Computed values

CsSn$_2$Br$_5$ (space group I4/mcm, tetragonal) was studied in r²SCAN+rVV10, where its bulk elastic modulus equals 15 GPa.
The He$_\text{i}$ defect in Ti$_4$AlC$_3$ (space group P6$_3$/mmc, hexagonal) was studied in r2SCAN meta-GGA, where its binding energy of a single interstitial He atom equals -2.44 eV, its effective volume of one added helium atom equals 5.3 Å^3 and its net spin moment change of the simulation cell after inserting one helium atom equals 0.00 μB.
La$_4$Mg$_3$In (space group Im-3m, cubic) was studied in r2SCAN meta-GGA, where its volume equals 31.3 Å³ per atom.
In$_3$AsTe$_3$ (space group Cm, monoclinic) was studied in r²SCAN+rVV10, where its volume equals 33.5 Å³ per atom.
Within r2SCAN meta-GGA, In$_4$SiS$_4$ (space group Pa-3, cubic) is found to have a formation energy from the elements of -0.61 eV atom⁻¹.
Within the study of a defect (r²SCAN+rVV10, against HSE06's band edges), the Ga$_\text{i}$ defect in ordered AgIn$_{0.5}$Ga$_{0.5}$TeSe (space group C2, monoclinic) is found to have a defect formation energy for a midgap Fermi level, minimized over the allowed atomic chemical potentials of 1.80 eV and an energy to form the interstitial from its elemental reservoir at a mid-gap Fermi level of 1.03 eV.
Within r2SCAN meta-GGA, the Hf$_5$ZrN$_6$ (201) surface (space group C2/m, monoclinic) is found to have a γ$_{surf}$ of 1.98 J m⁻².
wolframite-type MgMoO$_4$ (space group P2/c, monoclinic) was studied in HSE06 (on a learned potential's structures, which DFT didn't relax again where its forces were small, with any size correction from that potential's own relaxations, and in HSE06's lattice) (remark: here with no correction for the supercell's size), where its E$_m$(V_O) for 3D percolation (HSE06) equals 2.44 eV.
Within r2SCAN meta-GGA, YGeO (space group P4/nmm) is found to have a formation energy from the elements of -2.29 eV atom⁻¹.
The (110) surface of stannite Cu2HgGeTe4 (space group I-42m) was studied in r²SCAN+rVV10, where its γ$_{surf}$ equals 0.50 J m⁻².
Within HSE06 hybrid DFT, HgIn2Se3 (space group C2/m) is found to have a theoretical min. direct gap of 1.95 eV.
Cu$_{15}$Al$_4$Ge (space group P4/mmm, tetragonal) was studied in r²SCAN, from the Fermi surface, where its ⟨ħω_p⟩ equals 7.49 eV.
Within r2SCAN meta-GGA, Sc$_6$Sn$_2$O (space group P-3m1, trigonal) (remark: the magnetic order is undecided) is found to have a magnetic moment of 0.54 Bohr magnetons per atom.
Within r2SCAN meta-GGA, the In$_{11}$Sb$_3$O$_{24}$ (111) surface (space group P1, triclinic) (remark: may be polar) is found to have a γ$_{surf}$ of 0.93 J m⁻².
RbAg$_7$Mg$_{16}$Al$_8$Te$_{32}$ (space group I-42m, tetragonal) was studied in HSEsol, where its volume equals 32.0 Å³ per atom.
Ge$_2$N$_3$H (space group Cmc2$_1$, orthorhombic) was studied in r²SCAN+rVV10, where its volume equals 11.4 Å³ per atom.
Ta$_2$Ga (space group I4/mcm, tetragonal) was studied in r2SCAN meta-GGA, where its elongation of the equilibrium crystal shape equals 1, its flatness of the minimum-surface-energy crystal shape equals 1.09, its dominant facet family's share of the equilibrium crystal shape (ECS) area equals 43 %, its surface energy weighted by Wulff facet area fractions equals 2.56 J m⁻², its formation energy of a 5 nm nanoparticle equals 0.024 eV atom⁻¹ and its degree of sphericity of the equilibrium crystal habit equals 0.97.
Ag$_3$AsSe$_4$ (space group P-43m, cubic) was studied in r2SCAN meta-GGA, where its formation energy from the elements equals -0.07 eV atom⁻¹.
the orthorhombic PtSi (101) surface (space group Pnma, orthorhombic) was studied in r2SCAN meta-GGA, where its WF equals 5.06 eV. Experimentally, PtSi (Pnma) has a work function of 5.4 eV (approximate mid-value of reported values).
Ba6VO8 (space group Fm-3m) was studied in r2SCAN meta-GGA, where its modulus of rigidity equals 41 GPa and its Young modulus equals 106 GPa.
Within r²SCAN+rVV10, the SrNb$_2$O$_6$ (100) surface (space group Fm-3m, cubic) (atoms: as cut) is found to have an ionization potential (semilocal DFT) of 5.99 eV and an EA (semi-local DFT) of 4.06 eV.
Within HSE06 hybrid DFT, pyrite-type MgSe$_2$ is found to have a theoretical min. direct gap of 2.86 eV and a theoretical SOC-corrected band gap of 2.62 eV.
Zn11SnW12O48 (space group C2) was studied in r²SCANh, where its theoretical SOC-corrected band gap equals 1.63 eV, its mass per unit volume equals 7.92 g/cm3 and its energy above the convex hull of competing phases equals 20 meV/atom.
Within r²SCAN+rVV10, YSBr (space group Pmmn, orthorhombic) is found to have an interlayer sliding barrier of 5.66 meV/Å^2.